1. hexagonal Ga2VZr6 (P-62m, No. 189): DFT-PBEsol (remark: without LO-TO splitting) highest zone-center phonon frequency 240 cm⁻¹
2. Ti4P3 (I-43d), neutral Ti interstitial, 28-atom cell: DFT-r2SCAN density of states within about 0.4 eV of the Fermi level 0.621 states/eV per atom
3. TaRhGe (Pnma), (010) surface, 7.7 Å film: TASK density of states within about 0.2 eV of the Fermi level 0.650 states/eV per atom
4. rhombohedral Ga4Rh3 (R-3m, No. 166), Au atom occupying a Rh lattice site (14-fold site), 1 in 12: DFT (LDA) density of states within about 0.4 eV of the Fermi level 0.411 states/eV per atom